DFT results

DFT (r2SCAN) gives orthorhombic PaU₂S₆ (space group Immm) a theoretical whole band gap of the insulating spin of 1.94 eV. r2SCAN+rVV10 gives rhombohedral K₄Pu₃ZrSe₈ (space group R-3m) a theoretical whole band gap of the insulating spin of 2.33 eV. r2SCAN+U gives monoclinic Ca₁₅NiIr₄O₂₄ (space group C2) a theoretical whole band gap of the insulating spin of 2.08 eV. r2SCAN+U predicts that rhombohedral TlCr(PO₄)₂ (space group R-3) has a theoretical whole band gap of the insulating spin of 2.45 eV. r2SCAN+rVV10 predicts that rhombohedral Rb₃Pu₃SbSe₈ (space group R-3m) has a theoretical whole band gap of the insulating spin of 2.05 eV. r2SCAN+U predicts that trigonal CuMn₂F₉ (space group P-3m1) has a theoretical whole band gap of the insulating spin of 4.70 eV. DFT (r2SCAN) gives monoclinic Na₃CaPu₂S₆ (space group C2/m) a theoretical whole band gap of the insulating spin of 3.17 eV. r2SCAN+U predicts that trigonal Sr₃Mn₂RuO₉ (space group P-3m1) has a theoretical whole band gap of the insulating spin of 2.37 eV. r2SCAN+U gives monoclinic Ca₃TbTi₄O₁₂ (space group Pm) (remark: 4f levels left out) a theoretical whole band gap of the insulating spin of 3.64 eV. DFT (r2SCAN) gives trigonal Ba₃Ga₂NbO₉ (space group P-3m1) a theoretical whole band gap of the insulating spin of 3.96 eV. r2SCAN+rVV10 predicts that monoclinic Na₂U₃Po₆ (space group C2/m) has a theoretical whole band gap of the insulating spin of 1.73 eV.